Simulation summary

At the r²SCAN level, MoOsIrB (P3̄m1, No. 164) shows a magnetization M of 0.00 μB per atom.